DFT results

compound & system & method & remark & shortest interfacial Cl-Ti bond, adsorbate Cl to substrate Ti [angstrom] \\
\hline
TaCl5 adsorbed on TiN(111), with a full layer of O in the places of the next N, and H on one O in three & coverage 1.08 per nm², intact & rev-vdW-DF2 & an idealized termination; a bond of the surface opens & 2.40 \\
Cl$_2$ adsorbed on bare TiSi$_2$(001), Strukturbericht type C54 & coverage 0.64 per nm², reacted: split into 2 × Cl (on Ti), 1 Cl-Cl bond opened & rev-vdW-DF2 & the thin slab distorts; the surface is metastable, as it has a lower form & 2.26 \\